DFT results

At the TASK level, an O vacancy near the interface of amorphous HfO2 on amorphous InGa3Zn2O8 (3.0 Å into the amorphous HfO2 from interface 2, at a site bonded to 3 Hf) (remark: one site in one model; shallow levels aren't counted; a lower structure may be missing) shows a charge state stable throughout the band gap of amorphous InGa3Zn2O8 of 2 e.